Calculated properties

At the r2SCAN+rVV10 level, the etch step *Ga + *OH + HI(g) → *Ga-I + H2O(g) (HI turning OH into H2O) on Ga<sub>2</sub>O<sub>3</sub>(010) (β phase) with a hydroxylated surface of 5.8 terminal and 5.8 bridging OH per square nanometre (cell area 1.37 nm²) (remark: the saddle covers only a later part of the step) shows a Ga-I distance at the transition state (a bond that the reaction forms) of 3.42 Å, a O-H distance at the transition state (a bond that the reaction forms) of 0.98 Å, an iodine–hydrogen separation in the transition state for the bond that breaks of 2.86 Å and an oxygen–gallium separation in the transition state for the bond that breaks of 2.04 Å.